Calculated properties

[vdW-DF-C09] Hf5MoCu2 (space group I4/mmm): average DOS within approximately ±0.2 eV of the Fermi level = 1.078 states/eV per atom
[r2SCAN+D3(BJ)] rhombohedral Lu2S3 (space group No. 166), +1% biaxial strain in the (0001) plane: mean atomic volume = 25 Å^3/atom
[r2SCAN] Rb2TlBr3 (space group Immm): bulk modulus K = 16 GPa
[LDA] triclinic ScPS4 (space group No. 2), -2.25% biaxial strain in the (001) plane, other dimensions held: directionally averaged hole effective mass (harmonic mean) = 1.116 m0
[BEEF-vdW] Sc2MnNi2 (space group Immm) (remark: not the ground state): formation energy = -0.3 eV per atom
[PET-OMat-S (machine-learned potential)] orthorhombic Ta3Rh5 (space group No. 65): mean atomic volume = 15 Å^3/atom
[PBEsol] tetragonal VRuCoCd (space group No. 99): C33 = 215.4 GPa, C44 = 84.29 GPa, Poisson's ratio (Hill) = 0.324, speed of sound (longitudinal, polycrystalline) = 5.435 km s⁻¹, polycrystalline shear wave velocity = 2.776 km s⁻¹, Debye temperature Θ_D from the average sound velocity = 386.6 K
[r2SCAN+D3(BJ)] triclinic C5H10N2O7P2 (space group No. 2) (remark: doubtful): average electron effective mass = 8.03 m0
[HSE06] tetragonal Sr4PBiS (space group No. 107), at 1 GPa: ΔV/V = -2.665 %
[BEEF-vdW] tetragonal Pt2Zr2O (space group No. 123): formation energy = -1.1 eV per atom
[WC] monoclinic MgZnTe2O8 (space group No. 3), on the lattice of MgZnW2O8: calculated VBM–CBM gap = 1.2 eV
[SevenNet-l3i5 (machine-learned potential)] tetragonal Y2IrZn (space group No. 123): formation energy = -0.7 eV per atom
[r2SCAN+SOC] orthorhombic IrCu2Al4 (space group No. 65) (remark: doubtful: it includes the strain energy of another functional's geometry): formation energy = -0.5 eV per atom
[r2SCAN] KAg2PCl6 (space group R3), +2% biaxial strain in the (0001) plane (remark: doubtful): directionally averaged hole effective mass (harmonic mean) = 2.547 m0
[HSE06+D3] triclinic C6Al2Cl10N2S4 (space group No. 2), at 0.5 GPa: calculated VBM–CBM gap = 1.5 eV
[PBEsol] tetragonal Y2CoIn8 (space group No. 123): formation energy = -0.4 eV per atom
[PBEsol] Sr2NiO2Cl2 (space group I4/mmm), spins alternating (110) planes: mean atomic volume = 17 Å^3/atom
[GFN1-xTB (tight binding)] rhombohedral Al2PAs (space group No. 160) (remark: without LO-TO splitting): highest Γ-point phonon frequency = 393 1/cm
[LDA] monoclinic BeCdHgSe3 (space group No. 8): calculated VBM–CBM gap = 0.3 eV
[PBEsol] triclinic Sc2HfZr2Co2 (space group No. 1), +1% uniaxial strain along [100]: elastic strain energy = 0.579 meV per atom, uniaxial stress (tension positive) = 0.914 GPa
[r2SCAN] tetragonal W4Mo3 (space group No. 139), +2% uniaxial strain along [110], other dimensions held (remark: doubtful): average DOS within approximately ±0.2 eV of the Fermi level = 0.447 states/eV per atom
[PET-OMat-S (machine-learned potential)] monoclinic Ni3Au3Sn2 (space group No. 6), -0.8% biaxial strain in the (001) plane: elastic strain energy = 0.703 meV per atom, mean in-plane normal stress in the tension-positive convention = -0.837 GPa
[PBE0] MgTiO3 (space group P4mm): calculated VBM–CBM gap = 5.5 eV [observed: MgTiO3 (R-3): band gap 3.7 eV (298 K)]
[r2SCAN] orthorhombic Sr4AuIn3 (space group No. 25): average DOS within approximately ±0.2 eV of the Fermi level = 0.651 states/eV per atom, Hill-averaged shear modulus G_H = 15.82 GPa, isotropic Young's modulus in the Voigt–Reuss–Hill (VRH) scheme = 40.36 GPa, Poisson's ratio (Hill) = 0.275, speed of sound (longitudinal, polycrystalline) = 3.066 km s⁻¹, polycrystalline shear wave velocity = 1.707 km s⁻¹